Calculated properties

Q: What does optB86b-vdW give for a bilayer of PtSSe (S-Pt-Se from the bottom) on GaS in AbbA BcA stacking (sites lettered from the bottom, anions in capitals, strained to a common lattice) (remark: not checked against measurements)?
A: The electrostatic potential step Δφ across the slab (vacuum above minus below) is 473.4 mV, the interlayer shear mode frequency in the rigid-layer approximation is 18.6 cm-1 and the rigid-layer breathing mode frequency is 28.7 cm-1.

Task: estimate the optB86b-vdW result for a bilayer of GaSe-type Ga2SSe (S-Ga-Ga-Se from the bottom) on ZrS2 in AbC AbbA stacking (registry given bottom first, anions in caps, strained to a shared lattice constant a) (remark: not checked against measurements).
Answer: electrostatic potential step Δφ across the slab (vacuum above minus below) 293.3 mV, interlayer shear mode frequency in the rigid-layer approximation 19.2 cm-1 and rigid-layer breathing mode frequency 34.0 cm-1

Q: What does optB86b-vdW give for AbC AcB-stacked SnSSe on ZrS2, with SnSSe ordered Se-Sn-S from the bottom (registry given bottom first, anions in caps, strained to a shared lattice constant a) (remark: not checked against measurements)?
A: The electrostatic potential step Δφ across the slab (vacuum above minus below) is -238.7 mV, the interlayer shear mode frequency in the rigid-layer approximation is 17.7 cm-1 and the rigid-layer breathing mode frequency is 35.3 cm-1.

Task: estimate the optB86b-vdW result for a bilayer of BiTeBr (Te-Bi-Br from the bottom) in AbC CbA stacking (stacking order: bottom → top, anions: uppercase) (remark: not checked against measurements).
Answer: electrostatic potential step Δφ across the slab (vacuum above minus below) -1541.2 mV

Task: estimate the optB86b-vdW result for a bilayer of GaSe-type Ga2SSe (S-Ga-Ga-Se from the bottom) on GaS in AbbA BaaB stacking (registry given bottom first, anions in caps, strained to a shared lattice constant a) (remark: not checked against measurements).
Answer: electrostatic potential step Δφ across the slab (vacuum above minus below) 251.3 mV, interlayer shear mode frequency in the rigid-layer approximation 14.9 cm-1 and rigid-layer breathing mode frequency 29.8 cm-1

Task: estimate the optB86b-vdW result for a parallel bilayer of GaSe-type AlSe on ZrS2 in AbC CaaC stacking (registry given bottom first, anions in caps, strained to a shared lattice constant a) (remark: not checked against measurements).
Answer: electrostatic potential step Δφ across the slab (vacuum above minus below) 175.2 mV

Task: estimate the optB86b-vdW result for a bilayer of GaSe-type GaInS2 (S-Ga-In-S from the bottom) on HfSe2 in AbC BaaB stacking (sites lettered from the bottom, anions in capitals, strained to a common lattice) (remark: not checked against measurements).
Answer: electrostatic potential step Δφ across the slab (vacuum above minus below) -413.7 mV, interlayer shear mode frequency in the rigid-layer approximation 12.3 cm-1 and rigid-layer breathing mode frequency 27.1 cm-1

Task: estimate the HSE06-D3(BJ) on r2SCAN+rVV10 geometries result for a bilayer of PtSSe (S-Pt-Se from the bottom) on PtSe2 midway between AbC AbC and AbC BcA stacking (sites lettered from the bottom, anions in capitals, strained to a common lattice) (remark: not checked against measurements).
Answer: electrostatic potential step Δφ across the slab (vacuum above minus below) 647.9 mV